Simulation summary

* electron-attachment-induced fragmentation of vapor-phase ZnBrI into ZnI⁻ and neutral Br: PBE0-D3(BJ)//ωB97X-D3(BJ) (remark: not checked against measurements) thermochemical threshold at 0 K 1.52 eV
* Cl⁺ fragment ion production via e⁻ + GeCl(OH)$_3$ → Ge(OH)$_3$ + Cl⁺ + 2e⁻ in the gas phase: PBE0-D3(BJ)//ωB97X-D3(BJ) (remark: not checked against measurements) thermochemical threshold at 0 K 17.03 eV
* gas-phase ion-pair formation e⁻ + nHexNH2 → CH3CH2CH2CH2CH2CH2⁺ (rearranged) + NH2⁻ + e⁻, parent molecule: hexylamine: ωB97M-V//ωB97X-D3(BJ) (remark: not checked against measurements) thermochemical threshold at 0 K 9.72 eV
* the gas-phase ion-pair formation e⁻ + CF3CH=CHF → CF3⁻ + CHF=CH⁺ (rearranged) + e⁻, parent molecule: (E)-1,3,3,3-tetrafluoropropene: B2GP-PLYP-D3(BJ)//ωB97X-D3(BJ) (remark: not checked against measurements) thermochemical threshold at 0 K 11.69 eV
* dissociative (e,2e) reaction of gas-phase YCl leading to Cl⁺ and atomic Y: ωB97M-V//ωB97X-D3(BJ) (remark: not checked against measurements; an atom's spin-orbit lowering may be too small) thermochemical threshold at 0 K 18.20 eV
* gas-phase dissociative electron attachment e⁻ + GaMe(NH2)2 → Ga(NH2)2⁻ + CH3: CCSD(T)//ωB97X-D3(BJ) (remark: not checked against measurements) thermochemical threshold at 0 K 1.90 eV
* gas-phase dissociative ionization e⁻ + nPr → C2H4⁺ + CH3 + 2 e⁻, parent molecule: propyl radical: ωB97M-V//ωB97X-D3(BJ) (remark: not checked against measurements) thermochemical threshold at 0 K 11.25 eV
* ionizing electron–Pd(OAc) collision yielding neutral Pd, a rearranged OAc cation and 2 free electrons in the gas phase: B2GP-PLYP-D3(BJ)//ωB97X-D3(BJ) (remark: not checked against measurements) thermochemical threshold at 0 K 10.40 eV
* H⁺ fragment ion production via e⁻ + MoHCl$_3$ → MoCl$_3$ + H⁺ + 2e⁻ in the gas phase: PBE0-D3(BJ)//ωB97X-D3(BJ) (remark: not checked against measurements) thermochemical threshold at 0 K 15.95 eV
* the gas-phase dissociative ionization e⁻ + HfMeF3 → HfF3⁺ + CH3 + 2 e⁻: ωB97M-V//ωB97X-D3(BJ) (remark: not checked against measurements) thermochemical threshold at 0 K 11.50 eV
* gas-phase dissociative ionization e⁻ + c-C4H2F4 → C4H2F3 (SMILES F[C]1C=CC1(F)F) + F⁺ + 2 e⁻, parent molecule: 3,3,4,4-tetrafluorocyclobutene: ωB97M-V//ωB97X-D3(BJ) thermochemical threshold at 0 K 22.35 eV
* reaction CoOBr$_2$(g) + e⁻ → CoBr$_2$(g) + O⁻(g): r2SCAN-D4//ωB97X-D3(BJ) (remark: not checked against measurements) thermochemical threshold at 0 K 1.48 eV
* gas-phase dissociative ionization e⁻ + InMe2(NSi2H6) → InMe2 + NSi2H6⁺ (rearranged) + 2 e⁻: r2SCAN-D4//ωB97X-D3(BJ) (remark: not checked against measurements) thermochemical threshold at 0 K 9.44 eV
* the gas-phase ion-pair formation e⁻ + TeOF2 → TeF2⁺ + O⁻ + e⁻: ωB97M-V//ωB97X-D3(BJ) (remark: not checked against measurements) thermochemical threshold at 0 K 11.98 eV
* gas-phase dissociative electron attachment e⁻ + ZnMe(NiPr2) → ZnMe⁻ + NiPr2: ωB97M-V//ωB97X-D3(BJ) (remark: not checked against measurements) thermochemical threshold at 0 K 2.30 eV
* the gas-phase dissociative electron attachment e⁻ + GeI4 → GeI3⁻ + I: CCSD(T)//ωB97X-D3(BJ) (remark: not checked against measurements) thermochemical threshold at 0 K -1.51 eV
* the gas-phase dissociative electron attachment e⁻ + SiFClBrI → SiClBrI + F⁻: B2GP-PLYP-D3(BJ)//ωB97X-D3(BJ) (remark: not checked against measurements) thermochemical threshold at 0 K 2.94 eV
* ion-pair production in the gas phase (e + HfH$_2$Cl → HfHCl⁺ + H⁻ + e): B2GP-PLYP-D3(BJ)//ωB97X-D3(BJ) (remark: not checked against measurements) thermochemical threshold at 0 K 9.74 eV
* gas-phase ion-pair formation e⁻ + Ru(allyl)Cl(CO) → Ru(allyl)(CO)⁺ + Cl⁻ + e⁻: ωB97M-V//ωB97X-D3(BJ) (remark: not checked against measurements) thermochemical threshold at 0 K 7.27 eV
* the gas-phase dissociative ionization e⁻ + Ir(allyl)(CO)3 → Ir(allyl)(CO)2⁺ + CO + 2 e⁻: ωB97M-V//ωB97X-D3(BJ) (remark: not checked against measurements; far from the other functionals) thermochemical threshold at 0 K 8.58 eV
* dipolar dissociation (DD) channel e⁻ + MoCl(OH) → [OH]⁻ + [MoCl]⁺ + e⁻ (gas phase): r2SCAN-D4//ωB97X-D3(BJ) (remark: not checked against measurements) thermochemical threshold at 0 K 10.70 eV
* the gas-phase dissociative electron attachment e⁻ + AsHMe2 → AsMe2 + H⁻: ωB97M-V//ωB97X-D3(BJ) (remark: not checked against measurements) thermochemical threshold at 0 K 2.27 eV
* gas-phase ion-pair formation e⁻ + ZrCl(OMe)2 → Zr(OMe)2⁺ + Cl⁻ + e⁻: B2GP-PLYP-D3(BJ)//ωB97X-D3(BJ) (remark: not checked against measurements) thermochemical threshold at 0 K 7.67 eV
* the gas-phase dissociative ionization e⁻ + CH2(SiCl3)2 → SiCl3CH2⁺ (rearranged) + SiCl3 + 2 e⁻, parent molecule: bis(trichlorosilyl)methane: PBE0-D3(BJ)//ωB97X-D3(BJ) (remark: not checked against measurements) thermochemical threshold at 0 K 12.40 eV